CGe in C2/m
functional: r²SCAN
mean distance from the C site to its 4 nearest neighbours: 1.857 Å

carbon dioxide in C2
functional: PBEsol
mean distance from the C site to its 4 nearest neighbours: 1.393 Å

CGeSi6 in Cm
functional: r²SCAN
mean distance from the C site to its 4 nearest neighbours: 2.020 Å